Calculated properties

formula & space group & case & functional & remark & result \\
\hline
strontium- and germanium-codoped wurtzite GaN, with 4.17% and 4.17% of cation sites occupied, respectively & - & stress-free, one quasi-random Ga44Sr2Ge2N48 cell & r2SCAN+rVV10 & this method missed its lab check & high-frequency dielectric constant perpendicular to the c axis 5.52; ε∞ parallel to c 5.66 \\
Si(100)-2×1 slab with the dangling bond of every dimer atom saturated by one H & - & reaction Si-H* + W(NtBu)2(NMe2)2 → Si-NMe2* + WH(NtBu)2(NMe2) (ligand's swap with surface hydrogen), 1.18 nm² cell & HSE06-D3(BJ)//r2SCAN+rVV10 & its k-points omit Γ, so the gap may be too wide & computed thin-slab Eg including surface states prior to reaction 2.12 eV; pre-reaction HOMO level of the slab relative to E_vac -5.51 eV; E_LUMO − E_vac of the slab before reaction -3.39 eV; computed band gap of the thin slab at the transition state (surface states included) 2.06 eV; computed thin-slab band gap including surface states after the reaction and removal of any gaseous product 2.05 eV; ε_HOMO of the product slab relative to the vacuum level after removal of any volatile product -5.17 eV \\
Cl_O defect in a-In-Ga-Zn-O with a cation ratio of In:Ga:Zn = 3:2:1 & - & - & HISS & a learned potential made the glass; not checked against measurements; some of the neutral vacancies are shallow in r2SCAN, and may ionise in a larger cell & standard deviation over sites of the Fermi level, counted upwards from the conduction band minimum, at which the ion takes two electrons and parts into a neutral O vacancy and a distant ion (charge +1) 0.32 eV \\
Ta (tantalum metal) & Im-3m, #229 & S on an interstitial site at the 90° (edge) 1/2⟨111⟩ dislocation, Burgers vector 1/2⟨111⟩, line along ⟨112⟩, glide plane (110), one defect per 8.0 Å of line & DFT-PBEsol & - & nearest-neighbor distance of S in the bulk 2.22 angstrom; net charge on the sulfur atom from Löwdin population analysis, in the bulk 0.29 e \\
Fe (iron) & Im-3m, #229 & decohesion at a (100) layer of arsenic atoms substituting for iron, 3.22 As per nm² or 1 per 4 primitive cells of the plane, neutral cell, cut between atomic planes 1.39 Å apart & r2SCAN+rVV10 on rescaled PBEsol geometries & not checked against measurements & relaxed cleavage energy (sum over both faces) 4.76 J/m² \\
self-diffusion of gold along the Σ5 (210)[001] symmetric tilt boundary in fcc gold & - & - & DFT-r2SCAN & this method missed its lab check; may depend on the cell's width & minimum activation energy over directions, referenced to bulk diffusion -0.41 eV \\
NbC & Fm-3m & Ti migration by the interstitial mechanism & PBEsol on r2SCAN geometries & not checked against measurements; the ideal crystal is unstable in this method & barrier to long-range 3D migration 0.64 eV; highest saddle-point energy along the Ti diffusion path relative to bulk Ti 8.26 eV \\
(101) surface of α-cristobalite SiO2 with 4.9 Q³ silanols per nm² & - & reaction O-AlMe(OiPr)* + H2O → O-AlMe(OH)* + iPrOH (co-reactant's ligand exchange; following O-H* + AlMe2(OiPr) → O-AlMe(OiPr)* + CH4; the grafted Al is bonded to one O and one OH of the surface), 1.63 nm² cell & r2SCAN+rVV10 & this method missed its lab check on barriers & ΔE‡ relative to the adsorbed reactants 0.29 eV; ETS relative to the separated reactants -0.75 eV; reverse energy barrier from the product state before desorption 0.08 eV; overall kinetic barrier (largest E_later − E_earlier over all pairs of states, counting desorption) 1.56 eV \\
GaSb (gallium antimonide) & F-43m, #216 & in tension along [211], other stresses relaxed & RPBE & - & σ_true (tension, ε = 1%) 0.69 GPa; σ_true (tension, ε = 2.5%) 1.72 GPa; σ_true (tension, ε = 5%) 3.25 GPa; σ_true (tension, ε = 7.5%) 4.61 GPa; σ_true (tension, ε = 10%) 5.71 GPa; σ_true (tension, ε = 12.5%) 6.54 GPa \\
the gas-phase dissociation Mg(OH)(dmap) → Mg(OH) + dmap & - & dmap: 1-dimethylamino-2-propoxo & B2GP-PLYP-D3(BJ)//ωB97X-D3(BJ) & not checked against measurements & 0 K bond dissociation energy 5.00 eV \\
a (100) superlattice of anatase TiO2 and GeO2 & - & 3 and 1 cation planes in turn, stress-free, space group Pmma & HSE06 on r2SCAN+rVV10 geometries & not checked against measurements & computed band gap Eg 3.75 eV \\
subsurface interstitial S under the Si-terminated ZrSi2(021) surface & - & axes c < a < b, 1.6 S atoms/nm², most stable site 2.58 to 5.16 Å deep & rev-vdW-DF2 & metastable, as a structure with a displaced host atom lies over 1 eV lower & h_S above the clean-surface top atomic plane -5.83 angstrom; shortest S–Si distance 2.06 angstrom; shortest S–Zr distance 2.63 angstrom; partial charge on S from Bader analysis -1.57 e \\
adsorbate-free Cu(111) & - & band of the skeletal bend at C bonded to Mo and O (mixed with the skeletal bend at Mo bonded to five C and four Cu; the 3rd highest in wavenumber of 3 such; 3 modes per cell) at the reacting site after the step Mo(CO)6 → Mo(CO)5* + CO*, 0.9 nm² cell & r2SCAN+rVV10 & the product may have lower forms & weight of the assigned motion in the band 73 % \\
C54-type TiSi2(001), clean and reconstructed, after O adsorption at 15.3 nm⁻² & - & reaction 1/2 O2(g) → O(surface), 1.57 nm² cell & RPBE//r2SCAN+rVV10 & not checked against measurements; a rebuilt layer, which a real surface needn't reach & mean energy change of the reaction on going from zero to this coverage -3.63 eV; incremental reaction energy, averaged from 11.5 per nm² up to this coverage -3.94 eV \\
otherwise clean (10-10)-oriented GaN surface & - & reaction SiH4(g) + NH2* → NH(SiH3)* + H2(g) (exchange with a surface group; the molecule's Si atom gives one of its own H atoms to the leaving group, and takes the surface's) at a surface Ga atom, a neighbouring N bears H, 1.32 nm² cell & ωB97M-V//r2SCAN+rVV10 & not checked against measurements; a higher saddle may lie on the way; the reference surface relaxed to a lower form; the saddle covers only a later part of the step; the surface rearranged as it relaxed & activation energy from the start of the reaction path 2.97 eV; transition state energy with respect to the isolated reactants 0.63 eV \\
Co substituting for Si at the coincidence interface of C54 TiSi2(001) with two sheets of graphene & - & one solute atom per 0.59 nm², matched at 1:4 surface cells, rotated by 0.1°, graphene strained by -2.8% and -3.4%, with a the shortest axis and c the longest & r2SCAN+rVV10 & not checked against measurements; an idealized interface, with no sites tried inside the graphene & segregation energy at the most stable site, relative to a substitutional site in bulk TiSi2 (negative = favorable segregation) -2.17 eV \\